Simulation summary

According to GFN1-xTB (tight binding), orthorhombic In₄PAs₃ in Fmm2 has an energy relative to the ordered Pmm2 structure of -1.814 meV/atom. According to PBE+D3, orthorhombic InGaAsSb in P222₁ (remark: doubtful: it includes the strain energy of another functional's geometry) has an energy relative to the ordered Pmm2 structure of 0.330 meV/atom. At the MACE-MPA-0 (machine-learned potential) level, orthorhombic Ga₄AsSb₃ in Fmm2 shows an energy relative to the ordered Pmm2 structure of -2.326 meV/atom. According to GFN1-xTB (tight binding), orthorhombic InGaAl₂P₃As in Amm2 (ordered Amm2 structure with 100% unlike-atom pairs) has an energy relative to the ordered Pmm2 structure of 1.190 meV/atom. At the HSEsol level, PdPtS2 in Pmmm (Pmmm order with 33% unlike pairs) (remark: doubtful: it includes the strain energy of another functional's geometry) shows an energy relative to the ordered Pmm2 structure of -0.018 meV/atom. According to HSE06, tetragonal Ba₂HfTiO₆ in P4/mmm (remark: doubtful: it includes the strain energy of another functional's geometry) has an energy relative to the ordered Pmm2 structure of 9.054 meV/atom. According to r2SCAN, orthorhombic GaAlPSb in P222₁ has an energy relative to the ordered Pmm2 structure of -0.223 meV/atom. According to SevenNet-0 (machine-learned potential), orthorhombic CdZnSeTe in Ima2 has an energy relative to the ordered Pmm2 structure of 2.115 meV/atom. According to r2SCAN, In3Al3P3Sb2As in P1 has an energy relative to the ordered Pmm2 structure of -4.831 meV/atom. At the SCAN level, tetragonal Ba₂ScTaO₆ in P4/mmm (ordered P4/mmm structure with 33% unlike-atom pairs) (remark: doubtful: it includes the strain energy of another functional's geometry) shows an energy relative to the ordered Pmm2 structure of 0.509 meV/atom. According to PBEsol, orthorhombic Al₄PAs₂Sb in Aem2 has an energy relative to the ordered Pmm2 structure of 4.446 meV/atom. At the SCAN level, orthorhombic HgCdSeTe in P222₁ (remark: doubtful: it includes the strain energy of another functional's geometry) shows an energy relative to the ordered Pmm2 structure of -1.588 meV/atom. According to r2SCAN, orthorhombic In₃P₂As in Imm2 has an energy relative to the ordered Pmm2 structure of -1.242 meV/atom. At the LDA level, orthorhombic Pb₂SSe in Imma (remark: doubtful: it includes the strain energy of another functional's geometry) shows an energy relative to the ordered Pmm2 structure of -8.012 meV/atom. At the r2SCAN level, monoclinic TaNbP₂ in Cm (remark: doubtful: it includes the strain energy of another functional's geometry) shows an energy relative to the ordered Pmm2 structure of 0.060 meV/atom. According to PBEsol, Mg4SSeTe2 in Aem2 has an energy relative to the ordered Pmm2 structure of -15.26 meV/atom. According to PBEsol, orthorhombic WMoO₆ in Cmcm (ordered Cmcm structure with 67% unlike-atom pairs) has an energy relative to the ordered Pmm2 structure of 1.896 meV/atom. According to LDA, WMo3S8 in Cmcm (remark: doubtful: it includes the strain energy of another functional's geometry) has an energy relative to the ordered Pmm2 structure of -0.539 meV/atom. At the PBEsol level, tetragonal Pb₂ZrGeO₆ in I4mm (ordered Amm2 structure with 100% unlike-atom pairs) (remark: doubtful: it includes the strain energy of another functional's geometry) shows an energy relative to the ordered Pmm2 structure of -31.94 meV/atom. At the PBE+D3(BJ) level, monoclinic W₂S₃Se in P2/m shows an energy relative to the ordered Pmm2 structure of -1.605 meV/atom. According to PET-MAD-S 1.6+D3(BJ) (machine-learned potential), monoclinic Mo₂S₃Se in P2₁/m has an energy relative to the ordered Pmm2 structure of 0.721 meV/atom. At the LDA level, tetragonal BaSrTi₂O₆ (BST50) in I4mm (remark: doubtful: it includes the strain energy of another functional's geometry) shows an energy relative to the ordered Pmm2 structure of 6.878 meV/atom. According to LDA, In3AlP2As2 in Amm2 (Amm2 order with 42% unlike pairs) (remark: doubtful: it includes the strain energy of another functional's geometry) has an energy relative to the ordered Pmm2 structure of 5.751 meV/atom. At the SevenNet-l3i5 (machine-learned potential) level, orthorhombic TaMo₃As₄ in Fmm2 shows an energy relative to the ordered Pmm2 structure of -0.846 meV/atom. At the PBEsol level, Sr2HfTiO6 in Fm-3m (remark: doubtful: the cells may differ in a second way, such as a distortion that only some of them made, so their differences needn't come from the stated change) shows an energy relative to the ordered Pmm2 structure of -10.77 meV/atom. At the PBEsol+D3 level, TlGaPAs in I-4m2 (remark: doubtful: it includes the strain energy of another functional's geometry) shows an energy relative to the ordered Pmm2 structure of 1.219 meV/atom. According to PBE, monoclinic TaNb₃Sb₄ in Cm has an energy relative to the ordered Pmm2 structure of -0.150 meV/atom. According to r2SCAN+D3(BJ), orthorhombic Ga₃AlP₂As₂ in Fmm2 (remark: doubtful: it includes the strain energy of another functional's geometry) has an energy relative to the ordered Pmm2 structure of 0.824 meV/atom. According to SevenNet-l3i5 (machine-learned potential), tetragonal CrMn₂GaN in P4/mmm (ordered P4/mmm structure with 67% unlike-atom pairs) has an energy relative to the ordered Pmm2 structure of 6.477 meV/atom. At the PBE+D3(BJ) level, W3MoSe8 in Cmcm shows an energy relative to the ordered Pmm2 structure of -0.445 meV/atom. At the PBEsol level, monoclinic InGaPSb in Pm (remark: doubtful: it includes the strain energy of another functional's geometry) shows an energy relative to the ordered Pmm2 structure of 8.185 meV/atom. According to LDA, orthorhombic Ga₃AlSb₄ in Amm2 has an energy relative to the ordered Pmm2 structure of 0.332 meV/atom.